Ru(CH2CHCHCH2)(a) → Ru(CH2CHCHCH)(a) + H(a) on the Ru(10-15) facet / rev-vdW-DF2 (remark: this method missed its lab check) / activation barrier from the adsorbed reactant 0.58 eV